crystal, system, theory, Wiberg index of the developing Nb···F bond
first transition state in the aqueous cleavage of the Nb-N bond of NbO(OH)2-NHNbO(OH)2 (a cluster model of the oxidised surface of a nitride of Nb) by F⁻, "3 further explicit waters, etchant at 1 mol/L, a path on which the metal first binds the new group; at this point: Nb-F forms", ωB97M-V/SMD//B3LYP-D4, 0.08